Formula	Symmetry	Theory	Result
K2PtAs2Se6	P-3	r2SCAN+rVV10	net magnetization 0.00 μB/atom
AgMg2GaS4	I-42m	r²SCAN	formation energy per atom -1.14 eV/atom